Compound  Case  Method  Shortest Cu-Mo distance [Å]  Shortest Cu-Cu distance [Å]  Bader charge of the Cu solute [e]  Expansion normal to the boundary, relative to the clean one [Å]
Cu at the Σ7 (321)[-111] symmetric tilt grain boundary in bcc Mo  substituting for Mo, 5.38 solute atoms per nm²  r²SCAN  2.43  2.73  -0.54  -0.29